DFT results

Task: estimate the DFT-HSE06 result for Ir₈Ru₂Fe in Cm (remark: not the ground state; doubtful: it includes the strain energy of another functional's geometry).
Answer: mixing energy relative to Fe₃Ir₈ and Ru₃Ir₈ in the C2/m structure 8.404 meV atom⁻¹